MoWN2 (space group No. 156), superlattice with 2/2 periodicity by PET-OMat-S (machine-learned potential) → formation energy per atom -0.39 eV atom⁻¹
InGaSeTe, free-standing 2D crystal by r2SCAN+D3(BJ) (remark: doubtful) → CBM depth below vacuum 4.38 eV
Nb2CN (space group No. 187), superlattice with 3/3 periodicity by PBE → mean atomic volume 11.3 Å^3/atom
HfZrS2TeSe (space group No. 6), superlattice with 2/2 periodicity by PBE+D3(BJ) → average nearest-neighbor distance around Se (CN = 3) 2.689 angstrom, average nearest-neighbor distance around Te (CN = 3) 2.883 angstrom
ZrS2, free-standing 2D crystal, bilayer, one layer rotated by 180°, S directly above S by LDA → IP 6.73 eV
MnNi3Zn4 (space group No. 123) by r2SCAN (remark: doubtful: it includes the strain energy of another functional's geometry) → formation energy per atom -0.20 eV atom⁻¹
CdHg2Zn3Se3S3 (space group No. 8), superlattice with 2/2 periodicity by MACE-MPA-0 (machine-learned potential) → mean atomic volume 25.2 Å^3/atom
MgCdZn2O4 (space group No. 115), superlattice with 1/1 periodicity by SevenNet-l3i5 (machine-learned potential) → mean atomic volume 13.4 Å^3/atom
TaNbW4 (space group No. 67), superlattice with 2/2 periodicity by PBEsol → average nearest-neighbor distance around Nb (CN = 8) 2.777 angstrom
TaTiRu2Rh2Co2 (space group Pmmm), 1 + 1 superlattice by PBE → mean atomic volume 13.7 Å^3/atom
K2Pb2PSb (space group No. 156) by PBE → mean atomic volume 36.1 Å^3/atom
HfScN2 (space group No. 129), superlattice with 4/4 periodicity by LDA → mass per unit volume 9.485 g/cm^3, average nearest-neighbour interatomic distance 2.186 angstrom, lattice constant a 3.145 angstrom, c 17.81 angstrom, average nearest-neighbor distance around Sc (CN = 6) 2.224 angstrom, average nearest-neighbor distance around Hf (CN = 6) 2.225 angstrom
SnNi3 (space group No. 59) by PBE → density of states within about 0.4 eV of the Fermi energy 0.782 states/eV per atom
SnSiO4 (space group I-4) by PBE → formation energy per atom -2.05 eV atom⁻¹
Hg2Zn2SeSTe2 (space group No. 156), superlattice with 2/2 periodicity by PBEsol → mass per unit volume 6.779 g/cm^3, average nearest-neighbour interatomic distance 2.501 angstrom, lattice constant a 4.267 angstrom, c 27.90 angstrom, average nearest-neighbor distance around Se (CN = 4) 2.603 angstrom, average nearest-neighbor distance around S (CN = 4) 2.528 angstrom
CdHg2Se3 (space group C2) by PBEsol → average nearest-neighbor distance around Cd (CN = 4) 2.681 angstrom
Hg2Zn2TeSSe2 (space group No. 156), superlattice with 3/3 periodicity by SevenNet-l3i5 (machine-learned potential) → modulus of rigidity (Hill average) 14.55 GPa, polycrystalline Young's modulus (Hill) 39.36 GPa
Pd2SnGe (space group No. 31) by r2SCAN → density of states within about 0.4 eV of the Fermi energy 0.258 states/eV per atom
Ag5CuIn2 (space group No. 25) by PBE → formation energy per atom -0.01 eV atom⁻¹
MnBi2Te4, free-standing 2D crystal, bilayer, one layer rotated by 180°, Te directly above Te by HSE03 → IP 5.07 eV
NaBiTe2 (space group No. 141) by r2SCAN → mean atomic volume 32.5 Å^3/atom
YIrMg (space group No. 74) by PBE → mean atomic volume 20.3 Å^3/atom
InGaO3 (space group R3c) by PBEsol → hole conductivity effective mass (directional harmonic mean) 1.524 m0
GaS, sheet, two layers, parallel, S over S by PBE+D3(BJ) → CBM depth below vacuum 3.86 eV